Computed values

r2SCAN gives the Zr-Al-Sn compound Zr₅Al₂Sn (space group Fmmm, orthorhombic) a lattice parameter a of 10.44 Å, a b-axis length of 10.44 Å and a cell parameter along the c axis of 12.56 Å.
r2SCAN gives In2AlP3 (space group C2221) a lattice parameter a of 5.765 Å, a b-axis length of 17.23 Å and a cell parameter along the c axis of 5.758 Å.